Computed values

crystal  symmetry  case  theory  remark  result
Au₂Pd₉Pt  P4/mmm  neutral Au vacancy, 24-site supercell  r2SCAN meta-GGA  -  average outward displacement of the defect's nearest neighbors -0.046 Å; maximum atomic displacement in the host lattice 0.075 Å
ScGeSe  P4/nmm  neutral Ge vacancy, 24-site supercell  HSE06 hybrid DFT  doubtful  near-Fermi-level density of states (DOS, window half-width ≈ 0.4 eV) 0.280 states/eV per atom